{"compound": "CZSiS", "space_group": "Pmn21", "method": "hybrid DFT (HSE06)", "calculated bandgap [eV]": 2.6, "expt.": "optical gap = 3.25 eV (orthorhombic wurtz-stannite, optical band edge)"}
{"compound": "SrIn2As2", "space_group": "P63/mmc", "method": "hybrid DFT (HSE06)", "calculated bandgap [eV]": 0.2}
{"compound": "Fe3Co4Al", "space_group": "P4/mmm", "method": "DFT (r2SCAN)", "calculated bandgap [eV]": 0.0}
{"compound": "WAs2S2", "space_group": "Pc", "method": "G0W0 with spin-orbit coupling", "calculated bandgap [eV]": 1.2}
{"compound": "cobalt diboride", "space_group": "P21/m", "system": "without spin polarization", "method": "DFT (r2SCAN)", "calculated bandgap [eV]": 0.0}
{"compound": "HgBe3I6", "space_group": "R-3", "method": "hybrid DFT (HSE06)", "calculated bandgap [eV]": 3.6}
{"compound": "ZnSiO3", "space_group": "Cmme", "method": "hybrid DFT (HSE06)", "calculated bandgap [eV]": 5.4}
{"compound": "AgIn8Al7O24", "space_group": "P-6m2", "method": "r²SCANh", "calculated bandgap [eV]": 1.7}
{"compound": "La11TcTe12S6", "space_group": "Cm", "method": "r²SCANh", "calculated bandgap [eV]": 1.3}
{"compound": "Y2Cu5Be2Al3", "space_group": "C2/m", "method": "DFT (r2SCAN)", "calculated bandgap [eV]": 0.0}
{"compound": "Bi2MgS4", "space_group": "Fd-3m", "method": "hybrid DFT (HSE06)", "calculated bandgap [eV]": 2.3}
{"compound": "CsHf6N8", "space_group": "P-3m1", "method": "r²SCAN+rVV10", "calculated bandgap [eV]": 0.0}
{"compound": "Be3TaN3", "space_group": "P-6m2", "method": "hybrid DFT (HSE06)", "calculated bandgap [eV]": 2.1}
{"compound": "β-manganese monosulfide", "method": "DFT (r2SCAN)", "calculated bandgap [eV]": 2.1}
{"compound": "Ba5Nb2O9(O2)", "space_group": "C2/c", "method": "hybrid DFT (HSE06)", "calculated bandgap [eV]": 4.2}
{"compound": "Be15Al4O21", "space_group": "P31m", "method": "hybrid DFT (HSE06)", "calculated bandgap [eV]": 8.8}